DFT results

zinc blende GaAs [F-43m], silicon–vacancy defect pair (Si_Ga–V_Ga), charge -1, spin 1/2, about C1 symmetry, nucleus: As with 3 Ga at 2.42 to 2.46 Å, 3.6 Å from the atom with the most spin
functional: r²SCAN on HSE06 geometries
⁷⁵As nuclear quadrupole coupling constant: -41.3 MHz
net spin within the atom's Voronoi cell: 0.101 electrons